Relaxed structures from a DFT study of Cl2 adsorbed on bare AlN(10-10)

They can include metastable forms and reference structures, such as a clean host or a free molecule. Learned potentials proposed many of the starting structures, and made any amorphous part.

A slab (Al48Cl2N48), relaxed in r2SCAN+rVV10 with the first 48 atoms held:
98
Lattice="10.556 0 0 -4.6852 8.7729 0 0 0 26" pbc="T T F"
N 8.3 0.931 5.001
N 0.482 2.393 5
N 3.22 3.856 5
N 5.958 5.318 5
N -1.861 6.78 5
N 0.877 8.242 5
Al 1.306 0.851 5.201
Al 4.044 2.313 5.201
Al 6.782 3.775 5.202
Al -1.037 5.237 5.201
Al 1.701 6.699 5.201
Al 4.439 8.161 5.201
Al 6.656 0.716 5.763
N 3.024 0.928 5.84
Al -1.162 2.178 5.763
N 5.762 2.39 5.841
Al 1.576 3.64 5.763
N -2.057 3.853 5.841
Al 4.313 5.102 5.763
N 0.681 5.315 5.84
Al -3.505 6.564 5.763
N 3.419 6.777 5.84
Al -0.767 8.026 5.763
N -4.399 8.239 5.84
N 6.92 0.221 7.64
N -0.898 1.683 7.64
N 1.84 3.146 7.64
N 4.577 4.608 7.64
N -3.241 6.07 7.64
N -0.503 7.532 7.64
Al -0.009 0.019 7.68
Al 2.728 1.482 7.68
Al 5.466 2.944 7.681
Al -2.352 4.406 7.681
Al 0.386 5.868 7.68
Al 3.123 7.33 7.68
Al 5.277 0.003 8.512
N 1.644 0.218 8.535
Al 8.015 1.465 8.512
N 4.381 1.681 8.535
Al 0.197 2.927 8.512
N 7.119 3.143 8.536
Al 2.934 4.389 8.512
N -0.699 4.605 8.535
Al 5.673 5.851 8.512
N 2.038 6.067 8.535
Al -2.146 7.314 8.512
N 4.777 7.529 8.535
Al 1.367 0.736 10.342
N 8.29 0.948 10.325
Al 4.108 2.197 10.344
N 0.472 2.412 10.324
Al 6.841 3.659 10.346
N 3.211 3.873 10.325
Al -0.975 5.122 10.345
N 5.947 5.338 10.323
Al 1.764 6.586 10.345
N -1.871 6.799 10.321
Al 4.499 8.043 10.343
N 0.866 8.262 10.323
Al 6.636 0.749 11.183
N 3.008 0.951 11.217
Al -1.184 2.215 11.176
N 5.747 2.413 11.218
Al 1.557 3.679 11.176
N 8.485 3.875 11.21
Al 4.296 5.137 11.183
N 0.671 5.339 11.21
Al -3.519 6.596 11.185
N 3.408 6.802 11.217
Al -0.785 8.056 11.185
N -4.409 8.265 11.217
N 6.935 0.195 13.023
N -0.884 1.661 13.021
N 1.851 3.121 13.021
N 4.59 4.581 13.023
N 7.323 6.04 13.006
N -0.482 7.509 13.006
Al 2.775 1.47 13.068
Al 5.486 2.907 13.098
Al 8.213 4.369 13.085
Al 0.411 5.84 13.085
Al 3.143 7.293 13.098
Al 5.845 8.746 13.068
Al 0.126 3.06 13.649
Al 5.218 0.107 13.673
Al 7.952 1.58 13.667
Al 2.874 4.506 13.667
Al 5.618 5.959 13.673
Al -2.161 7.342 13.73
N 1.664 0.18 13.775
N -0.697 4.601 13.833
N 4.395 1.656 13.86
N 7.129 3.121 13.852
N 2.051 6.047 13.852
N 4.789 7.504 13.86
Cl -2.545 8.061 15.812
Cl -1.887 6.829 17.568

A slab (Al48Cl2N48), relaxed in r2SCAN+rVV10 with the first 48 atoms held:
98
Lattice="10.556 0 0 -4.6852 8.7729 0 0 0 26" pbc="T T F"
N 8.3 0.931 5.001
N 0.482 2.393 5
N 3.22 3.856 5
N 5.958 5.318 5
N -1.861 6.78 5
N 0.877 8.242 5
Al 1.306 0.851 5.201
Al 4.044 2.313 5.201
Al 6.782 3.775 5.202
Al -1.037 5.237 5.201
Al 1.701 6.699 5.201
Al 4.439 8.161 5.201
Al 6.656 0.716 5.763
N 3.024 0.928 5.84
Al -1.162 2.178 5.763
N 5.762 2.39 5.841
Al 1.576 3.64 5.763
N -2.057 3.853 5.841
Al 4.313 5.102 5.763
N 0.681 5.315 5.84
Al -3.505 6.564 5.763
N 3.419 6.777 5.84
Al -0.767 8.026 5.763
N -4.399 8.239 5.84
N 6.92 0.221 7.64
N -0.898 1.683 7.64
N 1.84 3.146 7.64
N 4.577 4.608 7.64
N -3.241 6.07 7.64
N -0.503 7.532 7.64
Al -0.009 0.019 7.68
Al 2.728 1.482 7.68
Al 5.466 2.944 7.681
Al -2.352 4.406 7.681
Al 0.386 5.868 7.68
Al 3.123 7.33 7.68
Al 5.277 0.003 8.512
N 1.644 0.218 8.535
Al 8.015 1.465 8.512
N 4.381 1.681 8.535
Al 0.197 2.927 8.512
N 7.119 3.143 8.536
Al 2.934 4.389 8.512
N -0.699 4.605 8.535
Al 5.673 5.851 8.512
N 2.038 6.067 8.535
Al -2.146 7.314 8.512
N 4.777 7.529 8.535
Al 1.366 0.738 10.343
N 8.294 0.958 10.33
Al 4.104 2.202 10.347
N 0.473 2.41 10.315
Al 6.842 3.655 10.339
N 3.201 3.875 10.33
Al -0.978 5.127 10.33
N 5.949 5.335 10.325
Al 1.767 6.583 10.338
N -1.871 6.8 10.32
Al 4.497 8.05 10.347
N 0.867 8.259 10.324
Al 6.642 0.751 11.183
N 3.007 0.965 11.213
Al -1.151 2.2 11.208
N 5.752 2.417 11.218
Al 1.551 3.643 11.208
N -2.051 3.871 11.209
Al 4.292 5.134 11.183
N 0.663 5.32 11.209
Al -3.528 6.617 11.178
N 3.402 6.799 11.218
Al -0.798 8.075 11.178
N 6.136 8.273 11.213
N 6.938 0.197 13.027
N -0.864 1.698 13.04
N 1.808 3.126 13.04
Al 8.136 4.345 12.999
N 4.588 4.579 13.027
Al 0.474 5.891 12.999
N 7.323 6.033 12.99
N -0.477 7.505 12.99
Al 2.733 1.439 13.101
Al 5.481 2.903 13.099
Al 3.149 7.295 13.099
Al -4.662 8.765 13.101
Al 5.212 0.12 13.653
Al 7.979 1.567 13.68
Al 2.87 4.476 13.68
Al 5.611 5.971 13.653
Al -2.175 7.368 13.734
N 1.681 0.148 13.827
N 4.386 1.66 13.849
N -0.715 4.635 13.832
N 4.791 7.514 13.849
N 7.137 3.111 13.854
N 2.055 6.034 13.854
Al 0.21 2.902 13.992
Cl -1.17 5.488 15.331
Cl 0.39 2.567 16.081

A slab (Al48Cl2N48), relaxed in r2SCAN+rVV10 with the first 48 atoms held:
98
Lattice="10.556 0 0 -4.6852 8.7729 0 0 0 26" pbc="T T F"
N 8.3 0.931 5.001
N 0.482 2.393 5
N 3.22 3.856 5
N 5.958 5.318 5
N -1.861 6.78 5
N 0.877 8.242 5
Al 1.306 0.851 5.201
Al 4.044 2.313 5.201
Al 6.782 3.775 5.202
Al -1.037 5.237 5.201
Al 1.701 6.699 5.201
Al 4.439 8.161 5.201
Al 6.656 0.716 5.763
N 3.024 0.928 5.84
Al -1.162 2.178 5.763
N 5.762 2.39 5.841
Al 1.576 3.64 5.763
N -2.057 3.853 5.841
Al 4.313 5.102 5.763
N 0.681 5.315 5.84
Al -3.505 6.564 5.763
N 3.419 6.777 5.84
Al -0.767 8.026 5.763
N -4.399 8.239 5.84
N 6.92 0.221 7.64
N -0.898 1.683 7.64
N 1.84 3.146 7.64
N 4.577 4.608 7.64
N -3.241 6.07 7.64
N -0.503 7.532 7.64
Al -0.009 0.019 7.68
Al 2.728 1.482 7.68
Al 5.466 2.944 7.681
Al -2.352 4.406 7.681
Al 0.386 5.868 7.68
Al 3.123 7.33 7.68
Al 5.277 0.003 8.512
N 1.644 0.218 8.535
Al 8.015 1.465 8.512
N 4.381 1.681 8.535
Al 0.197 2.927 8.512
N 7.119 3.143 8.536
Al 2.934 4.389 8.512
N -0.699 4.605 8.535
Al 5.673 5.851 8.512
N 2.038 6.067 8.535
Al -2.146 7.314 8.512
N 4.777 7.529 8.535
Al 1.367 0.736 10.345
N 8.289 0.951 10.323
Al 4.106 2.199 10.345
N 0.472 2.413 10.321
Al 6.842 3.657 10.344
N 3.208 3.875 10.323
Al -0.976 5.123 10.342
N 5.947 5.334 10.325
Al 1.765 6.584 10.344
N -1.871 6.798 10.325
Al 4.498 8.045 10.345
N 0.868 8.259 10.325
Al 6.639 0.751 11.183
N 3.013 0.953 11.21
Al -1.176 2.209 11.185
N 5.75 2.415 11.218
Al 1.557 3.669 11.186
N -2.067 3.878 11.217
Al 4.293 5.136 11.183
N 0.665 5.337 11.217
Al 7.029 6.601 11.176
N 3.404 6.8 11.217
Al -0.786 8.065 11.176
N 6.142 8.261 11.21
N 6.933 0.195 13.022
N 9.665 1.653 13.006
N 1.859 3.123 13.008
N 4.591 4.582 13.023
N -3.227 6.047 13.021
N -0.492 7.508 13.021
Al 2.754 1.454 13.085
Al 5.485 2.907 13.098
Al 8.188 4.36 13.067
Al 0.432 5.856 13.068
Al 3.143 7.293 13.097
Al 5.87 8.755 13.085
Al -2.217 7.447 13.649
Al 5.217 0.119 13.667
Al 7.96 1.572 13.673
Al 0.181 2.955 13.732
Al 2.875 4.494 13.673
Al 5.609 5.966 13.667
N 1.645 0.215 13.834
N -0.678 4.566 13.774
N 4.393 1.66 13.852
N 7.132 3.118 13.86
N 2.052 6.043 13.86
N 4.787 7.507 13.851
Cl -0.214 3.675 15.813
Cl 0.422 2.444 17.577

A slab (Al48Cl2N48), relaxed in r2SCAN+rVV10 with the first 48 atoms held:
98
Lattice="10.556 0 0 -4.6852 8.7729 0 0 0 26" pbc="T T F"
N 8.3 0.931 5.001
N 0.482 2.393 5
N 3.22 3.856 5
N 5.958 5.318 5
N -1.861 6.78 5
N 0.877 8.242 5
Al 1.306 0.851 5.201
Al 4.044 2.313 5.201
Al 6.782 3.775 5.202
Al -1.037 5.237 5.201
Al 1.701 6.699 5.201
Al 4.439 8.161 5.201
Al 6.656 0.716 5.763
N 3.024 0.928 5.84
Al -1.162 2.178 5.763
N 5.762 2.39 5.841
Al 1.576 3.64 5.763
N -2.057 3.853 5.841
Al 4.313 5.102 5.763
N 0.681 5.315 5.84
Al -3.505 6.564 5.763
N 3.419 6.777 5.84
Al -0.767 8.026 5.763
N -4.399 8.239 5.84
N 6.92 0.221 7.64
N -0.898 1.683 7.64
N 1.84 3.146 7.64
N 4.577 4.608 7.64
N -3.241 6.07 7.64
N -0.503 7.532 7.64
Al -0.009 0.019 7.68
Al 2.728 1.482 7.68
Al 5.466 2.944 7.681
Al -2.352 4.406 7.681
Al 0.386 5.868 7.68
Al 3.123 7.33 7.68
Al 5.277 0.003 8.512
N 1.644 0.218 8.535
Al 8.015 1.465 8.512
N 4.381 1.681 8.535
Al 0.197 2.927 8.512
N 7.119 3.143 8.536
Al 2.934 4.389 8.512
N -0.699 4.605 8.535
Al 5.673 5.851 8.512
N 2.038 6.067 8.535
Al -2.146 7.314 8.512
N 4.777 7.529 8.535
Al 1.375 0.738 10.339
N 8.289 0.953 10.325
Al 4.104 2.201 10.346
N 0.478 2.42 10.319
Al 6.837 3.671 10.338
N 3.221 3.878 10.329
Al -0.978 5.125 10.346
N 5.949 5.334 10.316
Al 1.756 6.579 10.339
N -1.88 6.791 10.329
Al 4.502 8.042 10.342
N 0.857 8.26 10.319
Al 6.632 0.746 11.172
N 3.018 0.955 11.221
Al -1.174 2.215 11.172
N 5.76 2.427 11.237
Al 1.57 3.678 11.184
N 8.47 3.874 11.237
Al 4.314 5.144 11.206
N 0.662 5.335 11.221
Al 7.016 6.587 11.206
N 3.401 6.79 11.189
Al -0.796 8.052 11.184
N -4.401 8.261 11.189
N 6.89 0.149 12.969
N -0.821 1.668 12.969
N 1.873 3.126 13.027
N 4.618 4.627 13.038
N 7.277 6.047 13.037
Al 3.12 7.259 13.038
N -0.505 7.494 13.027
Al -4.633 8.756 13.039
Al 2.749 1.442 13.103
Al 5.415 2.919 13.066
Al -2.303 4.435 13.066
Al 0.406 5.829 13.103
Al 5.202 0.103 13.656
Al 8.13 1.25 13.693
Al 0.155 3.045 13.656
N 7.217 2.959 13.743
Al 2.904 4.503 13.686
Al -2.223 7.402 13.686
N 4.716 7.642 13.796
N 1.667 0.19 13.853
N 4.401 1.66 13.872
N -0.693 4.578 13.872
N 2.049 6.032 13.852
Al 5.578 6.028 13.952
Cl 7.451 2.521 15.482
Cl 5.927 5.384 15.981
